Simulation summary

Se5Te [C2] was studied in PBE+D3(BJ), where its avg. NN distance at the Te site (2 neighbors) equals 2.657 Å.